Calculations on triclinic Sr₆Ca₂CuCo₇O₂₄ (P1) with r2SCAN+U yield a formation energy of -1.84 eV/atom.
Calculations on tetragonal Ra₂CoNbO₆ (I4/mmm) with r2SCAN+U yield a formation energy of -2.65 eV/atom.
Calculations on AcPd2F8 (Immm) with r2SCAN meta-GGA yield a formation energy of -2.50 eV/atom.
With r2SCAN meta-GGA, we obtain for hexagonal YbPdPb (P6̄2m) a formation energy of -0.74 eV/atom.
Calculations on Ba2MnPdO6 (R-3m) with r2SCAN+U yield a formation energy of -2.09 eV/atom.
Calculations on rhombohedral Na₂Pb(CO₃)₂ (R3̄) with r2SCAN meta-GGA yield a formation energy of -1.68 eV/atom.
Calculations on rhombohedral K₃Sc₃USe₈ (R3̄m) with r2SCAN+rVV10 yield a formation energy of -1.81 eV/atom.
With r2SCAN+rVV10, we obtain for Ba2LaAlSe5 (Cmc21) a formation energy of -2.03 eV/atom.
Calculations on triclinic C₁₆H₂₈N₂O₅S (P1) with r2SCAN+rVV10 yield a formation energy of -0.25 eV/atom.
With r2SCAN meta-GGA, we obtain for Sc2Mg2CuAgAu2 (P-4m2) a formation energy of -0.52 eV/atom.
Calculations on YScRh2 (Fm-3m) with r2SCAN meta-GGA yield a formation energy of -0.93 eV/atom.
Calculations on triclinic BaLa₂(TeO₆)(O₂) (P1̄) with r2SCAN meta-GGA yield a formation energy of -2.50 eV/atom.
Calculations on orthorhombic C₁₃H₈N₂O₅ (Fdd2) with r2SCAN+rVV10 yield a formation energy of -0.10 eV/atom.
With r2SCAN+U, we obtain for tetragonal RbBaPuO₄ (I4mm) a formation energy of -2.87 eV/atom.
With r2SCAN+rVV10, we obtain for orthorhombic C₄H₇AgN₂O₃ (C222₁) a formation energy of -0.48 eV/atom.
With r2SCAN meta-GGA, we obtain for rhombohedral La₂MgPt₆B (R3̄m) a formation energy of -0.95 eV/atom.
Calculations on antiperovskite Ce₃AlC with r2SCAN meta-GGA yield a formation energy of -0.33 eV/atom.
With r2SCAN+rVV10, we obtain for triclinic C₄H₅N₃BrCl (P1̄) a formation energy of -0.18 eV/atom.
Calculations on monoclinic Mn₃Au₇ (C2/m) with r2SCAN meta-GGA yield a formation energy of -0.23 eV/atom.
With r2SCAN+rVV10, we obtain for monoclinic Y₄SiAsTe₂ (P2/m) a formation energy of -1.57 eV/atom.
With r2SCAN+U, we obtain for Cu11Mn13O32 (C2/m) a formation energy of -1.51 eV/atom.
Calculations on monoclinic MnFe₂Zn₆ (C2/m) with r2SCAN meta-GGA yield a formation energy of 0.00 eV/atom.
Calculations on AgCo2Se4 (Fd-3m) with r2SCAN meta-GGA yield a formation energy of -0.29 eV/atom.
With r2SCAN+rVV10, we obtain for rhombohedral Ga₂PaBr₆ (R3̄) a formation energy of -1.14 eV/atom.